Computed values

the Mg3Y3Au2Cu (10-10) surface in P-62m (13.0-Å-thick slab) was studied in HSE06, where its WF equals 3.2 eV.